Computed values

With r²SCAN+rVV10, we obtain for adsorbed SF6 on fluorinated bixbyite-phase Y2O3(111) with a bridging F density of 3.1 nm⁻² (molecular adsorption, coverage 0.52 nm⁻²) a length of the shortest adsorbate-to-surface F-Y bond of 2.76 Å and a largest change in S-F bond length on adsorption of 0.018 Å.